## Te4AsP3Se2 (Cm)
rVV10 results
formation energy: 0.08 eV/atom

## Sc₂Ba₂O₅ (P4/mmm, No. 123), at 3 GPa
r²SCAN results
calculated bandgap: 1.94 eV